r2SCAN run on CdTe [F-43m], 30° Shockley partial, Burgers vector 1/6⟨112⟩, line along ⟨110⟩, glide plane (111), lowest core structure found, dipole array with cores 22 Å apart (remark: not checked against measurements) finished: minimum Cd-Te bond length in the Te core = 2.76 Å, longest Cd–Te bond length in the Te dislocation core = 2.94 Å